Calculated properties

crystal, system, theory, remark, result
"HfO₂(-111) (monoclinic, hydroxylated, 2.3 terminal OH nm⁻² + 2.3 bridging OH nm⁻²)", "Cl atom (bonded to Zr, and to Hf of the surface; one of 2 alike) of intact adsorbed ZrCl4, surface coverage 0.76 nm⁻²", r2SCAN ΔSCF on r2SCAN+rVV10 geometries, "not checked against measurements; at best metastable, as a reacted form is lower; a bond of the surface opens", "Cl 2p3/2 core-level shift with respect to Zr-bound Cl in gaseous ZrCl₄ -2.31 eV; Cl 2p3/2 BE shift, initial-state part (reference: Cl bonded to Zr in gas-phase ZrCl₄) -1.07 eV; final-state term of ΔBE(Cl 2p3/2) vs. gas-phase ZrCl₄ (reference Cl bonded to Zr) -1.24 eV"
interstitial F in amorphous Ga2O3, "Fermi level at the conduction band minimum, against ½F2", DFT-HSE06, a learned potential made the glass; not checked against measurements, standard deviation of the site-dependent formation energy for the charge state q = -1 0.25 eV
vacuum-separated Hf₀.₅Zr₀.₅O₂ (110) slab containing 6 cation planes and constructed from the tetragonal structure (space group P42/nmc), "alternating Hf/Zr planes, 2 F substituting for each of 1 O per 26 Å² per side, indexed to a 3.6 × 3.6 × 5.2 Å cell", r2SCAN+rVV10, not checked against measurements; it may have no barrier to the lower form; only metastable, average bond length of 2-fold coordinated F at the surface with the higher vacuum level 2.14 Å; average Bader charge of 2-fold cation-coordinated fluorine at the higher-vacuum-level surface -0.76 e; average bond length of 2-fold coordinated O at the surface with the higher vacuum level 1.96 Å; average Bader charge of 2-fold cation-coordinated oxygen at the higher-vacuum-level surface -1.18 e; average bond length of 3-fold coordinated O at the surface with the higher vacuum level 2.13 Å; average Bader charge of 3-fold cation-coordinated oxygen at the higher-vacuum-level surface -1.35 e
gas-phase reaction SiH2(NHtBu)2 + NH3 → SiH(NH2)(NHtBu)2 + H2, -, transition-state theory on r2SCAN-D4//PBE0-D3(BJ), not checked against measurements; the barrier from the reactants' complex may be much higher, "log10(k_obs/s⁻¹) under pseudo-first-order conditions, 100 Pa co-reactant, 200 °C -11.9; log10(k_obs/s⁻¹) under pseudo-first-order conditions, 100 Pa co-reactant, 300 °C -9.6; log10(k_obs/s⁻¹) under pseudo-first-order conditions, 100 Pa co-reactant, 400 °C -7.9"